Calculations on SmMn2O5 mullite with r²SCAN+U yield a mean electron mass of 5.30 electron masses.

Calculations on UHI2 (#160) with r²SCAN+rVV10 yield a mean electron mass of 1.20 electron masses.

Calculations on Lu2O2(CO3) (Cmcm) with r²SCAN yield a mean electron mass of 1.30 electron masses.

Calculations on C18H12CrF6 (#2) with r²SCAN+rVV10 yield a mean electron mass of 1.60 electron masses.